First-principles data

Formula, Symmetry, System, Theory, WF [eV], lab value
Ag3CdIn, No. 11, (10-2)-oriented surface, r²SCAN, 4.2, -
TbNi2In, No. 51, "(001)-oriented surface, no spin", r²SCAN, 4.0, -
Co4Ni5, No. 139, (211)-oriented surface, r²SCAN, 4.5, -
Lu3Cu3Ga8, Immm, (001) surface, r²SCAN, 3.8, -
Zr3Cu4Si2, No. 189, (20-21)-oriented surface, r²SCAN, 4.0, -
Ba-I, -, (111)-oriented surface, r²SCAN, 2.3, "Ba (Im-3m): work function 2.5 eV (approximate value, photoelectric)"
WFeB, No. 62, (210)-oriented surface, r²SCAN, 4.9, -
Zr2IrAl3, R-3m, (11-23) surface, r²SCAN, 4.0, -
Pd4Se, No. 114, (001)-oriented surface, r²SCAN, 4.9, -
Nd2Ru2O7, Fd-3m, (110) surface, r²SCAN, 4.3, -
Fe3Ni4Al, I4/mmm, (112) surface, r²SCAN, 4.4, -
Ti2Si3, No. 59, (113)-oriented surface, r²SCAN, 4.2, -
α-V2C, -, (111)-oriented surface, r²SCAN, 3.6, -
Ta8W, No. 139, (301)-oriented surface, r2SCAN+rVV10, 4.9, -
AuGa, No. 62, (110)-oriented surface, RPBE, 4.2, -
PdPt7, Fm-3m, (110) surface, r²SCAN, 5.3, -